Formula  Symmetry  Case  Theory  Remark  Result
AuBO₂  C2/c  -  HSE06+D3  -  density 7.422 g/cm³; ⟨d_NN⟩ 1.623 Å; lattice parameter a 5.952 Å; cell length b 9.380 Å; cell parameter along the c axis 4.087 Å; conventional unit cell angle β 109.9 °
half-Heusler TiPtGe  F-43m  -  r²SCAN  -  compression modulus 168 GPa
TiFe₂Cr  P4/mmm  -  PBEsol+SOC  -  net magnetization 0.49 μB/atom
LuHAt₂  P6₃/mmc  external pressure of 4 GPa  rVV10  -  lowest optical phonon frequency at Γ (imaginary shown as negative) 20.14 cm⁻¹
Ra₂ZnSeO₆  Fm3̄m  using the Ra₂ZnTeO₆ cell parameters  revTPSS  -  mean density of states in a window of roughly ±0.2 eV centred on E_F 0.417 states/eV per atom
CuCd₂InSe₄  Cm  +2% (010) biaxial strain, out-of-plane dimension fixed  SevenNet-0 (machine-learned potential)  -  lowest optical phonon frequency at Γ (imaginary shown as negative) 35.33 cm⁻¹
Al5PBi2Sb2  R3m  -  MACE-MPA-0 (machine-learned potential)  -  compression modulus 54 GPa
Pb2ZnS3  Cmcm  -  PBEsol  -  lowest optical phonon frequency at Γ (imaginary shown as negative) -151.4 cm⁻¹
MgCd2Zn3S6  P3m1  -  PBEsol+D3(BJ)  -  harmonic mean of the directional hole effective masses 0.535 m0
La3MgN  P4/mmm  -  PBEsol  -  compression modulus 44 GPa
Al₂NP  R3m  under biaxial strain of -1.5% in the (0001) plane  PBEsol  without LO-TO splitting  highest phonon wavenumber at q = 0 (without LO–TO splitting) 642 cm⁻¹
La₂Rh₆BC  Fm3̄m  -  HSE06  -  ΔE_f -0.75 eV/atom